{"compound": "adsorbed (CH3)3CNH2 on the Mo–Si-terminated t-MoSi2(110) surface (t = tetragonal)", "method": "r²SCAN+rVV10//rev-vdW-DF2", "remark": "the same calculation in rev-vdW-DF2 missed its lab check", "adsorbate binding energy (negative = attractive) [eV]": -1.43, "formation energy taking CH4(g), NH3(g) and H2(g) as reference states [eV]": 1.50}